DFT results

CaCl2 [P42/mnm], Na substituting for Ca, 1 in 8
functional: vdW-DF
remark: doubtful: the cells may differ in a second way, such as a distortion that only some of them made, so their differences needn't come from the stated change
substitution energy: 4.6 eV

CsCl-type YbCd, Sn_Cd, 1 of 16 replaced
functional: r2SCAN
substitution energy: -0.9 eV

Ti3VC2N2 [P4/mmm], Nb_V, 1 of 4 replaced
functional: PBEsol
substitution energy: -0.2 eV

Sc3CoAl3Sn2 [P31m], In substituting for Al, 1 in 9
functional: PET-MAD-S 1.6 (machine-learned potential)
substitution energy: 0.5 eV

Hf2O [Pnnm], Se substituting for O, 1 in 8
functional: PBEsol
substitution energy: 4.9 eV

WFe4Al [F-43m], Sn_Al, 1 of 4 replaced
functional: PET-OMat-S (machine-learned potential)
substitution energy: 1.3 eV

Sc12ZrIn3 [P4/mmm], Sn_In (site 2 of 2), 1 of 6 replaced
functional: HSE06
substitution energy: -0.5 eV

SiC [P3m1], Ge substituting for C (site 1 of 5), 1 in 35
functional: r2SCAN
substitution energy: 4.6 eV

AgMnTiS4 [Imma], Pb_Ag, 1 of 4 replaced
functional: vdW-DF2
remark: doubtful: it includes the strain energy of another functional's geometry
substitution energy: -0.1 eV

Ti2CAs [R-3m], Nb_Ti, 1 of 14 replaced
functional: HSE06
remark: doubtful: it includes the strain energy of another functional's geometry
substitution energy: 0.5 eV

CaRuNiSi2 [I-4m2], Zr_Ca, 1 of 5 replaced
functional: r²SCAN+SOC
remark: doubtful: it includes the strain energy of another functional's geometry
substitution energy: -0.1 eV

wurtzite InAs [P63mc], Si substituting for In, 1 in 18
functional: HSE06
remark: doubtful: it includes the strain energy of another functional's geometry
substitution energy: 1.7 eV